Computed values

trigonal AgAl₈CuW₂ (P312) / MACE-MPA-0 (machine-learned potential) / lowest optical phonon frequency at Γ (imaginary shown as negative) 80.92 cm-1
monoclinic Ba₂O₆PbPt₂Sr (Cm), (010) in-plane biaxial strain of +0.8% / DFT-HSE06 / lowest optical phonon frequency at Γ (imaginary shown as negative) 24.16 cm-1